In1 Ni1 Y1 in #189, (10-10)-oriented surface, slab thickness = 12.7 Å; GGA-PBEsol; surface energy σ 1.6 J m⁻²